[r2SCAN+U] Sr2YMn3O8 (P4/mmm): magnetic moment per atom = 0.00 Bohr magnetons per atom